Calculated properties

DFT (r2SCAN) gives an O atom (bonded to 2 In, 1 Ga and 1 Zn; 2.56 Å from the defect) at interstitial H (charge +1; as a hydroxyl; nearest metals In at 2.5 Å, In at 2.5 Å, Zn at 2.6 Å, In at 2.7 Å and In at 2.7 Å) in low-density a-InGaZnO4 model with ρ = 4.75 g·cm⁻³ (remark: such values missed their lab check; a learned potential made the glass) a NQCC C_Q for ¹⁷O of 3.52 MHz and an asymmetry parameter η of the electric field gradient tensor of 0.10.